Simulation summary

[HSE06@PBE] hexagonal ZnSe, (10-10) facet, 13.8 Å thick: theoretical smallest direct gap = 2.634 eV [observed: bulk ZnSe (wurtzite, P63mc): band gap 2.8 eV (300 K, direct)]
[HSE06@PBE] ordered LiTa0.5Nb0.5O3 in R-3, (11-20) facet, 7.8 Å thick (remark: doubtful: the cell's symmetry or starting geometry may have kept it from a lower structure): theoretical smallest direct gap = 4.609 eV
[HSE03] C in Fd-3m, (111) surface, 6.2 Å film, hydrogen-capped: theoretical smallest direct gap = 3.494 eV [observed: bulk C (diamond, Fd-3m): smallest direct gap 7.4 eV (single crystal, 300 K, type IIa, optical)]
[HSE06@PBE] ordered Sn0.25Si0.75 in C2/m, (100) facet, 9.9 Å thick hydrogen-passivated film: theoretical smallest direct gap = 1.586 eV
[HSE06@PBE] Ga2AlSbAs2 in Imm2, (010) surface, 18.8 Å film: theoretical smallest direct gap = 1.111 eV
[SCAN] rutile SnO2 in P4_2/mnm, (110) facet, 6.7 Å thick: theoretical smallest direct gap = 1.544 eV [observed: bulk SnO2 (rutile, P42/mnm): band gap 3.6 eV (single crystal)]
[HSE06+D3(BJ)-ATM] ZnGaInO4 in R3m, (11-20) facet, 5.0 Å thick: theoretical smallest direct gap = 2.613 eV [observed: bulk ZnGaInO4 (R-3m): band gap 3.5 eV (single crystal)]
[HSE06@PBE] ordered Sn0.5Ge0.5Sb2Se4 in Cm, freestanding sheet, 1 layer thick (remark: doubtful: the step to a band edge, which was taken from another method's bands, may not hold here): theoretical smallest direct gap = 0.482 eV
[GLLB-SC] ordered MoS1.5Se0.5 in Cm, freestanding sheet, 1 layer thick: theoretical smallest direct gap = 2.287 eV
[PBE+D3(BJ)] HfSn2Se6 in C2/m (remark: doubtful: the gap is so narrow that the bands may be crossed or inverted): theoretical smallest direct gap = 0.441 eV
[LDA] ZnMg2O3 in P-3m1: theoretical smallest direct gap = 3.433 eV
[HSE06@PBE] beta-Ga2O3 in C2/m, (001) facet, 22.6 Å thick: theoretical smallest direct gap = 2.923 eV [observed: bulk Ga2O3 (β, C2/m): smallest direct gap 4.9 eV (ARPES)]